Calculated properties

With r²SCAN, we obtain for Y2Fe2Ir3B4 (Fmmm) a magnetic moment of 0.00 μB per atom.
Calculations on KNaFe2Cl6 (potassium sodium iron chloride) (C2/c) with r2SCAN+U+rVV10 yield a magnetic moment of 0.00 μB per atom.
Calculations on Rb2NaPdF6 (rubidium sodium palladium fluoride) (I4/mmm) with r²SCAN yield a magnetic moment of 0.00 μB per atom.
Calculations on Li2PbPuCl8 (P-1) with r2SCAN+U yield a magnetic moment of 0.33 μB per atom.
With r²SCAN, we obtain for ZrFeGe2 (zirconium iron germanide) (P4/nmm) a magnetic moment of 0.00 μB per atom.
Calculations on K2MoBr4Cl2 (C2/m) with r2SCAN+U+rVV10 yield a magnetic moment of 0.00 μB per atom.
Calculations on intermetallic TaFeNiIr (Pmmm) with r²SCAN yield a magnetic moment of 0.46 μB per atom.
With r2SCAN+U, we obtain for Mg2CoF6 (magnesium cobalt fluoride) (R3) a magnetic moment of 0.33 μB per atom.